Simulation summary

Calculations on tetragonal LuZrTcBe (space group P4mm, No. 99) with r2SCAN yield a formation enthalpy of -0.2 eV/atom.
With r2SCAN, we obtain for SrAg2 (space group P6/mmm) a theoretical density of 6.30 g/cm3, a ΔE vs. competing phases of 15 meV/atom, an atomisation energy per atom of 2.78 eV/atom and a DOS(E<sub>F</sub>) of 0.37 per eV per atom.
Calculations on tetragonal ZrGeTe (space group P4/nmm, No. 129) with r²SCAN with spin-orbit coupling yield an E<sub>g</sub> (r2SCAN+SOC) of 0.00 eV and a topological bandgap E<sub>g</sub> from r2SCAN of 0.00 eV.
With r²SCAN+rVV10, we obtain for orthorhombic selenium dibromide (SeBr<sub>2</sub>) (space group Pbcn, No. 60) a magnetic moment per atom of 0.0 μB per atom.
With r2SCAN, we obtain for orthorhombic YB<sub>2</sub>C<sub>2</sub> (space group Pbam, No. 55) an atomic volume of 11 Å³/atom.
With r²SCAN+rVV10, we obtain for SnNb2Se4 (space group R-3m) a formation enthalpy of -0.9 eV/atom.
With HSE06, we obtain for Rb2TlIBr2 (space group P-3m1) a calculated direct band gap of 3.97 eV.
With r²SCAN+rVV10, we obtain for Tl2In2Te3 (space group R-3m) (no spin) a theoretical density of 6.70 g/cm3, an atomisation energy per atom of 2.86 eV/atom and a DOS(E<sub>F</sub>) of 0.093 per eV per atom.